Calculated properties

crystal & space group & theory & result \\
\hline
Bi2 Ca1 O4 & Imma, No. 74 & r2SCAN meta-GGA & bismuth 6s occupation number per atom 1.8; centre of gravity of the occupied Bi 6s states with respect to the top of the valence band -8.96 eV; bismuth 6p occupation number per atom 1.4; centre of gravity of the occupied Bi 6p states with respect to the top of the valence band -4.32 eV; oxygen 2p occupation number per atom 5.1; centre of gravity of the occupied O 2p states with respect to the top of the valence band -3.08 eV \\
Hf2MnGa6 & C2/m & r2SCAN meta-GGA & gallium 4p occupation number per atom 2.2; centre of gravity of the occupied Ga 4p states with respect to the Fermi energy -3.86 eV \\
La2Ga3Al3 & P-6m2 & r2SCAN meta-GGA & gallium 4p occupation number per atom 2.1; centre of gravity of the occupied Ga 4p states with respect to the Fermi energy -2.93 eV; aluminum 3p occupation number per atom 2.0; centre of gravity of the occupied Al 3p states with respect to the Fermi energy -3.08 eV \\
In2 Y13 & P-1, No. 2 & r2SCAN meta-GGA & yttrium 4d occupation number per atom 2.0; centre of gravity of the occupied Y 4d states with respect to the Fermi energy -1.02 eV; indium 5s occupation number per atom 1.2; centre of gravity of the occupied In 5s states with respect to the Fermi energy -5.73 eV; indium 5p occupation number per atom 2.6; centre of gravity of the occupied In 5p states with respect to the Fermi energy -1.73 eV \\
Cs6 I8 Pb1 & R-3, No. 148 & r²SCAN+rVV10 & cesium 5p occupation number per atom 6.0; centre of gravity of the occupied Cs 5p states with respect to the top of the valence band -7.18 eV; lead 6s occupation number per atom 2.0; centre of gravity of the occupied Pb 6s states with respect to the top of the valence band -6.50 eV; lead 6p occupation number per atom 1.6; iodine 5p occupation number per atom 5.6 \\
Zr2PbC & P63/mmc & r2SCAN meta-GGA & carbon 2p occupation number per atom 3.3; centre of gravity of the occupied C 2p states with respect to the Fermi energy -3.61 eV \\
Ga1 Mg2 Sn2 & Cmc2$_1$, No. 36 & r2SCAN meta-GGA & tin 5p occupation number per atom 3.1; centre of gravity of the occupied Sn 5p states with respect to the Fermi energy -2.98 eV \\
Br2 Cl1 In2 Tl1 & I4/mmm, No. 139 & r²SCAN+rVV10 & thallium 6s occupation number per atom 1.9; centre of gravity of the occupied Tl 6s states with respect to the top of the valence band -4.98 eV; thallium 6p occupation number per atom 0.8; indium 5s occupation number per atom 1.9; centre of gravity of the occupied In 5s states with respect to the top of the valence band -3.11 eV; indium 5p occupation number per atom 0.9 \\
Ca2 Pd3 Pt1 & R-3m, No. 166 & r2SCAN meta-GGA & palladium 4d occupation number per atom 9.5; centre of gravity of the occupied Pd 4d states with respect to the Fermi energy -2.94 eV; platinum 5d occupation number per atom 9.3; centre of gravity of the occupied Pt 5d states with respect to the Fermi energy -3.09 eV \\
LaMg3As3 & Pnma & r2SCAN meta-GGA & lanthanum 5d occupation number per atom 1.8; lanthanum 4f occupation number per atom 0.2; centre of gravity of the occupied La 4f states with respect to the top of the valence band -1.24 eV; arsenic 4s occupation number per atom 1.7; centre of gravity of the occupied As 4s states with respect to the top of the valence band -10.12 eV; arsenic 4p occupation number per atom 4.6 \\
Ag1 Hf2 N1 Sc1 & P4/mmm, No. 123 & r2SCAN meta-GGA & scandium 3d occupation number per atom 1.8; centre of gravity of the occupied Sc 3d states with respect to the Fermi energy -2.01 eV; hafnium 5d occupation number per atom 2.9; centre of gravity of the occupied Hf 5d states with respect to the Fermi energy -2.25 eV; silver 4d occupation number per atom 9.6; centre of gravity of the occupied Ag 4d states with respect to the Fermi energy -5.04 eV \\
Al1 Ba1 In2 & Cmcm, No. 63 & r2SCAN meta-GGA & aluminum 3p occupation number per atom 2.3; centre of gravity of the occupied Al 3p states with respect to the Fermi energy -3.14 eV \\